gas-phase dissociation Ir(CO)(CNMe) → Ir(CNMe) + CO, CNMe: methyl isocyanide by PBE0-D3(BJ)//ωB97X-D3(BJ) (remark: not checked against measurements) => bond dissociation energy at 0 K 2.45 eV
TiF₄(CO) → TiF₄ + CO (gas phase) by PBE0-D3(BJ)//ωB97X-D3(BJ) (remark: not checked against measurements) => bond dissociation energy at 0 K 0.13 eV
the gas-phase dissociation Rh(CO)(CNMe) → Rh(CO) + CNMe, CNMe: methyl isocyanide by ωB97M-V//ωB97X-D3(BJ) (remark: not checked against measurements) => bond dissociation energy at 0 K 1.66 eV
gas-phase dissociation AlH(NEtMe2) → Al(NEtMe2) + H by r²SCAN-D4//ωB97X-D3(BJ) (remark: not checked against measurements) => bond dissociation energy at 0 K 2.99 eV